Simulation summary

Task: estimate the optPBE-vdW result for Zr8Cr2FePt (C222, No. 21) (remark: doubtful: it includes the strain energy of another functional's geometry).
Answer: ΔH_mix relative to Zr8Fe3Pt (C222) and Zr8Cr3Pt (C222) -0.837 meV per atom